First-principles data

BaPd2CdSn (space group P4/nmm)
functional: r2SCAN
K0: 64 GPa